Simulation summary

Compound; Symmetry; Case; Method; Remark; Result
β-phase Si3N4(0001) with surface group densities of 6.0 nm⁻² (NH2) and 6.0 nm⁻² (NH); -; reaction N-H* + Hf(NEt2)4 → N-Hf(NEt2)3* + HNEt2 (first ligand exchange), 1.50 nm² cell; HSE06-D3(BJ)//r²SCAN+rVV10; r2SCAN+rVV10 missed its lab check on barriers; "barrier height referenced to the adsorbed state 1.19 eV; transition state energy with respect to the isolated reactants 0.16 eV; backward barrier from the adsorbed products 0.23 eV"
gas-phase reaction HfCpCl3 + SiH3OSiOSiH3 → Hf(SiCl(OSiH3)2)CpCl2; -; "second reactant: a molecular model of a twofold Si, which is a silylene; surface modeled: silica"; PW6B95-D3(BJ)//ωB97X-D3(BJ); "not checked against measurements; another of the model's groups binds in the highest saddle, which may lie too low"; TS enthalpy at 298 K relative to separated reactants (singlet pathway, step 2 of 2) -59.1 kJ mol⁻¹
bare (-111) surface of monoclinic HfO2; -; C atom (bonded to 2 H, N and C, and to Hf of the surface) of intact adsorbed Hf(NEtMe)4, coverage 0.76 per nm²; HSE06 ΔSCF on r²SCAN+rVV10 geometries; its lab check passed, but had no case like this; C 1s core-electron binding energy (CEBE) from the adsorbate-free substrate's vacuum level on a scale anchored to one measured line 290.96 eV
c-[C(C)CCHCHCH]* → CCHCHCHCC* on Rh(211); -; -; harmonic transition-state theory on r²SCAN+rVV10//rev-vdW-DF2; "the same calculation in rev-vdW-DF2 missed its lab check on barriers; the slab's lower magnetic state isn't used"; "log10 k_fwd (s⁻¹) at 200 °C 5.8; log10 k_fwd (s⁻¹) at 300 °C 7.2; log10 k_fwd (s⁻¹) at 400 °C 8.1; log10 of the reverse rate constant in s⁻¹ at 300 °C 3.1"
substitutional defect W_S in an unsupported 2H-MoS2 sheet one monolayer thick; -; -; rev-vdW-DF2; not checked against measurements; E^f[X⁰] with bcc W and α-S as reference states 6.44 eV
a-In–Ga–Zn–O with cation ratio In:Ga:Zn = 1:1:2; -; "O atom (bonded to 1 In and 2 Ga; 3.41 Å from the defect) at an O vacancy holding one H (charge -1; as H on metal; the missing O was bonded to 2 Ga and 1 Zn; nearest metals In at 1.8 Å, Zn at 2.1 Å, Ga at 2.7 Å, In at 3.0 Å and Ga at 3.1 Å)"; HSE06 on r²SCAN geometries; "such values missed their lab check; a learned potential made the glass; it may ionize in a larger cell; metals trap two of the electrons, and in HSE06 such forms are almost never as stable as charge +1"; nuclear quadrupole coupling constant C_Q of ¹⁷O -3.52 MHz
LuCoGa5; P4/mmm, no. 123; r2SCAN structure; HSE06; -; mean Fermi velocity vF 9.27 ×10⁵ m/s
boron in place of an ruthenium atom in amorphous Ru50Ta50; -; mean over sites; RPBE on r²SCAN geometries; "the same calculation in r2SCAN missed its lab check; a learned potential made the glass; some hops differ from the host atom's; only 2 sites gave a value; sites were chosen for an easy hop of the host's atom"; difference in vacancy-mediated diffusion activation energy from Ru self-diffusion, taken as barrier difference less vacancy binding energy 0.38 eV
Ta(CH3O)5 adsorbate on Al3Ta(110), Al-terminated; -; -; detailed balance with unit sticking on optB88-vdW//rev-vdW-DF2; "the same calculation in rev-vdW-DF2 missed its lab check on binding energies; some starts fell apart, so it may be short-lived"; "log10(k_des/s⁻¹) at 200 °C -16.4; log10(k_des/s⁻¹) at 300 °C -10.0; log10(k_des/s⁻¹) at 400 °C -5.5"
neutral O atom interacting with a neutral Au atom in vacuum; -; lowest electronic state found; scalar-relativistic r²SCAN; -; "energy of the HOMO with the atoms 1.1 Å apart -4.51 eV; energy of the HOMO with the atoms 1.2 Å apart -4.84 eV; energy of the HOMO with the atoms 1.3 Å apart -5.22 eV; energy of the HOMO with the atoms 1.4 Å apart -5.57 eV; energy of the HOMO with the atoms 1.5 Å apart -5.84 eV; energy of the HOMO with the atoms 1.6 Å apart -6.05 eV"
vacuum-separated Hf0.5Zr0.5O2 (111) slab containing 5 cation planes and constructed from the non-centrosymmetric orthorhombic structure (space group Pca2_1); -; polar axis c, Hf and Zr in alternate planes, with 1 × (F⁻ added on the positive face and O replaced by F on the negative face) per 45 Å² cell; r²SCAN+rVV10; "the same calculation in HSE06 missed its lab check; the k-mesh can miss a band edge"; "ionisation energy from the bulk band edge (polarisation's positive face) 7.68 eV; ionisation potential from the bulk valence band maximum at the negatively polarised face 7.18 eV"
tetragonal P42/nmc HfO2 containing 50 substitutional Zr atoms per 100 cation sites (dopants successively filling adjacent cation sheets normal to the polar phase's [100] direction); -; stress-free, Hf16Zr16O64 cell; LDA; -; "shortest pseudocubic lattice parameter 5.017 Å; intermediate pseudocubic lattice parameter 5.017 Å; maximum pseudocubic lattice parameter 5.107 Å"
wurtzite GaN co-doped with Ca (8.33% of cation sites) and Hf (8.33% of cation sites); -; (0001) film at -2% biaxial strain, one quasi-random Ga40Ca4Hf4N48 cell; r2SCAN; not checked against measurements; kt² 1.3 %
perovskite cell of 8 CaTiO3 units with 4 of its titanium atoms replaced by tin; -; one quasi-random cell, stress-free, space group P1; PBEsol; not checked against measurements; "lowest optical phonon frequency ω(Γ) for the 40-atom cell with no LO-TO correction 94 cm-1; Gamma-point frequency of the top optical branch (40-atom cell, nonanalytic term omitted) 757 cm-1"
a-SiO2 (4.1 Si-CH3/nm²); -; "reaction Hf(MeCp)2Me(OMe) → Hf(MeCp)2(OMe)* + Me* (opening one of the surface's Si-O bonds; Hf(MeCp)2Me(OMe) = methoxo(methyl)bis(methylcyclopentadienyl)hafnium), 1.45 nm² cell, gas at 10 Pa"; transition-state theory on ωB97M-V//r²SCAN+rVV10; "r2SCAN+rVV10 missed its lab check on sticking probabilities; a lower path may exist; may include the release of crowding strain; one patch of a glass that a learned potential made; the slab may have a lower form"; "Ea(from adsorbed state, 250 °C) in the Arrhenius rate law 1.99 eV; log10(k/s⁻¹) from the adsorbed state at 250 °C -8.6; log10 of the rate constant of the reverse reaction in s⁻¹ at 250 °C -10.1; log10 of the reaction probability at 250 °C -20.0"
hydrogen interstitial (H_i) in amorphous Ga-Zn oxide with Ga:Zn = 2:1; -; charge -1, with H bonded to Ga at 1.55 Å, and 2.68 Å from the nearest O; r2SCAN; "a learned potential made the glass; this method's wavenumbers just missed their lab check"; "highest H vibrational frequency in the harmonic approximation 1935 cm-1; Bader charge of H -0.38 e"
RuSi; Pm-3m, no. 221; off-center H_Ru; RPBE + defect scattering theory; not checked against measurements; residual resistivity per atomic percent in the dilute limit 3.87 μΩ cm per at.%
gaseous ZnEt(OMe); -; name: ethyl(methoxo)zinc; B2GP-PLYP-D3(BJ)//ωB97X-D3(BJ); not checked against measurements; "ionisation energy (vertical) 9.47 eV; AIE 9.05 eV"
hydrogen interstitial defect in amorphous In-Ga-Zn oxide of metal composition In:Ga:Zn = 1:3:6; -; 154-atom sample no. 5; HSE06 (relaxed in HSE06) + transition-state theory with r²SCAN prefactors; "a learned potential made the glass; the activation energy is too high, to judge by measurements"; "Arrhenius Ea of defect diffusivity D, charge +1, 100–400 °C 1.12 eV; log10 of the pre-exponential factor of the diffusion coefficient in cm²/s, q = +1, from 100 to 400 °C -2.2"
gaseous HfCl2(NEt2); -; name: dichloro(diethylamido)hafnium; PBE0-D3(BJ)//ωB97X-D3(BJ); not checked against measurements; "ionisation energy (vertical) 6.90 eV; ionization energy (adiabatic, cation rearranged) 6.28 eV; vertical electron affinity 0.64 eV; adiabatic electron affinity EA_ad 0.70 eV; anion VDE 0.91 eV"
monolayer WSe2 on a polar monolayer of α-In2Se3-type In2S3; -; 2×2 on √3×√3 cells, rotated by 30°, the polar layer strained to fit, the polar layer's dipole away from WSe2, which lies on its sixfold side; r²SCAN+rVV10; "not checked against measurements; rough, as the gap is nearly or fully closed"; "valence-band maximum (VBM) energy of WSe2 aligned to the vacuum beneath the polar layer -3.952 eV; CBO (WSe2 CBM minus polar-layer CBM) 1.677 eV; vacuum-aligned CBM of WSe2 (vacuum reference below the polar layer) -2.257 eV"
amorphous InGaZnO4; -; "In atom (neighbours O at 2.08, 2.10, 2.13, 2.15 and 2.16 Å; nearest metal Zn at 2.94 Å; 4.05 Å from the defect) at interstitial H (charge 0; as H on metal; nearest metals Zn at 1.6 Å, In at 2.0 Å, Zn at 2.5 Å, Zn at 2.7 Å and Ga at 3.0 Å)"; LAK on r²SCAN geometries; "a learned potential made the glass; the structure isn't a minimum in HSE06; this form is never the stable one in HSE06"; "Ns↑ − Ns↓ in the atom's PAW sphere -0.002 electrons; α minus β p-electron population in the atom's PAW sphere -0.001 electrons; d component of the site-projected spin magnetisation (PAW sphere) 0.001 electrons"
amorphous AlOF; -; reaction Al* + 3 F* + 3 SiH4(g) → Al vacancy + AlH3(g) + 3 SiH3F(g) at a top Al atom (originally bonded to 4 F and 2 O), in a rebuilt form of the surface, 1.39 nm² cell; r²SCAN+rVV10; "this method missed its lab check on which materials etch; one site of one small amorphous model"; overall energy of reaction per atom etched 7.46 eV
θ-Al2O3; C2/m; Mg on Al's site, in its lowest form at each charge; HSE06; not checked against measurements; "Ω_rel for q = -1 with EF at the valence-band maximum 5.3 Å³; relaxation volume for q = -1, EF at the CBM -1.9 Å³; dE_f/dε_∥ ((001) biaxial strain, tension positive, charge state -1, EF = E_VBM) -114 meV/%; slope of defect formation energy vs. tensile strain, uniaxial stress along [100], charge -1, Fermi level at the valence band edge -20 meV/%"
interstitial In impurity in carbon-doped silicon oxide (SiCOH) with 2 CH3 per 3 Si; -; charge +2, mean over cells' lowest sites; r2SCAN; "this method missed its lab check; the glass is a bond-switching model"; shortest In–X distance (X = any atom) 2.28 Å
H loss from adsorbed MoH2 to give MoH* and H* on β-Mo2N(001) with Mo/N termination; -; -; RPBE//rev-vdW-DF2; this method puts whole depositions too far uphill; reaction energy at infinite separation of the adsorbed species 0.59 eV
HfO2:Al (Pca2₁, 6.25% cation-site substitution, 1.56% of O sites vacant for charge balance); -; (111) film at +1% biaxial strain, one quasi-random Hf30Al2O63 cell, lowest unconstrained path found for polarization reversal in 32 formula units; LDA; not checked against measurements; activation barrier for ferroelectric switching 44.5 meV per formula unit
neutral Mg atom interacting with a neutral Br atom in vacuum; -; lowest electronic state found, spin-unrestricted; scalar-relativistic r²SCAN; -; "excess of α over β electrons at an interatomic distance of 2 Å 1; excess of α over β electrons at an interatomic distance of 2.2 Å 1"
SiO2/strained-Si0.75Ge0.25(001) (in-plane lattice constant of Si); -; "Si atom (bonded to 3 O at 1.62 to 1.63 Å and 1 Si at 2.33 Å; 0.5 Å into the Si0.75Ge0.25 from the interface) in a stack"; HSE06 ΔSCF; "atoms' shifts narrowly missed their lab check; one small model of the interface; the alloy is an ordered stand-in; the frozen core made Si's shifts 12% too large in test molecules"; Si 2p binding energy shift relative to the average inside the Si0.75Ge0.25 layer 2.17 eV
second transition state in the aqueous cleavage of the In-O bond of In(OH)2(H2O)-OGa(OH)2(H2O) (a cluster model of an oxide of In, Ga, Zn or Sn, such as IGZO or ITO) by H3PO4; -; "3 further explicit waters, etchant at 1 mol/L, a path on which the metal first binds the new group; at this point: 2 H transfers"; ωB97M-V/SMD//B3LYP-D4; -; "Wiberg bond index of the In–O bond to the leaving group 0.37; intrinsic atomic orbital partial charge on the central indium atom 1.60 e; IAO partial charge of the leaving oxygen atom -0.87 e"
amorphous In-Zn oxide (In:Zn = 1:1); -; "O atom (bonded to 3 Zn; to 4 Zn without the defect; 1.45 Å from the defect) at interstitial H (charge +1; as a hydroxyl; nearest metals Zn at 2.4 Å, In at 2.5 Å, Zn at 2.6 Å, In at 2.7 Å and Zn at 2.7 Å)"; r2SCAN; "such values missed their lab check; a learned potential made the glass; includes a lasting rearrangement of the glass; the sign means little, as η is near 1"; "nuclear quadrupole coupling constant C_Q of ¹⁷O 2.36 MHz; electric field gradient asymmetry parameter 0.93"
BP; F-43m, no. 216; shifted (110) antiphase boundary, repeated every 30 Å; TASK on r²SCAN geometries; not checked against measurements; "calculated narrowing of the energy gap Eg 0.204 eV; ΔEv relative to the perfect crystal 0.156 eV; conduction band minimum relative to that of the pristine bulk -0.048 eV"